At the HSE06 ΔSCF on r²SCAN+rVV10 geometries level, an N atom (in C6H16NSi; bonded to 2 C and Si, and to Ga of the surface) of reacted SiH3(NiPr2) (split into C6H16NSi (on Ga and O) and H (on Zn)) on bare a-InGaZnO₄ (0.86 nm⁻² coverage) (remark: not checked against measurements; one small patch, and a learned potential made the glass; other products may be lower) shows a ΔEB(N 1s) relative to gaseous SiH₃(NiPr₂) (reference N bound to 2 C and Si) of 2.14 eV. At the r²SCAN ΔSCF on r²SCAN+rVV10 geometries level, an N atom (in C2H6N; bonded to 2 C, and to Si of the surface) of reacted SiMe2(NMe2)2 (split into C4H12NSi (on Ge and Si) and C2H6N (on Si)) on (100)-oriented Si₀.₅Ge₀.₅ with a bare surface (tilted dimers, p(2×2) superstructure) (0.82 nm⁻² coverage) (remark: not checked against measurements; one random arrangement of the alloy; other products may be lower) shows a ΔEb(N 1s) vs. N bound to 2 C and one Si in gaseous (CH3)2Si[N(CH3)2]2 of -0.45 eV, an initial-state term of the nitrogen 1s core-level shift (CLS), taking nitrogen bonded to 2 C and Si in an isolated (CH₃)₂Si[N(CH₃)₂]₂ molecule as zero of 1.52 eV and a N 1s core-level shift due to final-state relaxation (reference: nitrogen attached to 2 C and one Si in an isolated SiMe2(NMe2)2 molecule) of -1.97 eV.